When monoclinic SnZrHf2S7Te in Cm, monoclinic (1 + 1 superlattice) is calculated with rev-vdW-DF2, the formation enthalpy is -1.30 eV atom⁻¹.

We ran PBEsol on rhombohedral Cu2NiSr in R3m, rhombohedral and found that its calculated band gap Eg is 0.00 eV.

When an atomically thin sheet of ErHCl (two layers, parallel, Cl over Cl) is calculated with rVV10, the calculated band gap Eg is 0.00 eV.

We ran r²SCAN on monoclinic AgCuY2Sr2SeSTe4 in Cm, monoclinic (2 + 2 superlattice) and found that its harmonic mean of the directional hole effective masses is 0.411 m0.

When trigonal Ti6CN2 in P-31m, trigonal is calculated with MACE-MPA-0 (machine-learned potential), the incompressibility is 167 GPa.

When Ti6NbMoCu4 in Pmmm (1 + 1 superlattice) is calculated with PBEsol, the formation enthalpy is -0.06 eV atom⁻¹.

When monoclinic Sn2In2AuSb in P2/c, monoclinic (2 + 2 superlattice) is calculated with r²SCAN, the calculated band gap Eg is 0.00 eV.

When AgCuCdSnSe2S2 in C2 (1 + 1 superlattice) is calculated with revPBE0, the photon energy at which the absorption coefficient reaches 10 μm⁻¹ is 1.921 eV, the R(589 nm) is 24.88 %, the refractive index at 589 nm is 2.875, the optical extinction coefficient at a wavelength of 589 nm is 0.542, the refractive index at 193 nm is 2.337 and the optical extinction coefficient at a wavelength of 193 nm is 1.241.

When Rb2SrCaAsP in Pmm2 (1 + 1 superlattice) is calculated with SCAN, the effective mass of electrons is 0.27 m0.

We ran PBEsol on CsRbCu2SSe in Amm2 (1 + 1 superlattice) (remark: doubtful) and found that its harmonic mean of the directional hole effective masses is 0.510 m0.

When Ag3Al in Pmmn is calculated with HSE06, the mean atomic volume is 16.9 Å³/atom.

We ran PBEsol on orthorhombic Y2Si3Ge3 in Amm2, orthorhombic (1 + 1 superlattice) and found that its calculated band gap Eg is 0.00 eV.

We ran r²SCAN on Hf4PdCu in Cmmm and found that its formation enthalpy is -0.34 eV atom⁻¹.

We ran MACE-MPA-0 (machine-learned potential) on U2CuAuSn2 in P-3m1 (2 + 2 superlattice) and found that its Voigt–Reuss–Hill shear modulus is 33.75 GPa, its VRH Young's modulus is 91.31 GPa, its ν (Hill average) is 0.353, its longitudinal sound velocity vl (polycrystalline) is 3.412 km/s, its transverse sound velocity vt of the polycrystalline aggregate is 1.628 km/s and its Debye temperature from elastic wave velocities is 197.1 K.

We ran MS-B86bl on rhombohedral GaHf2C in R3m, rhombohedral (remark: doubtful: it includes the strain energy of another functional's geometry) and found that its formation enthalpy is -0.78 eV atom⁻¹.

We ran OFR2 on monoclinic NbHfMgC in P2/c, monoclinic (2 + 2 superlattice) and found that its formation enthalpy is -0.45 eV atom⁻¹.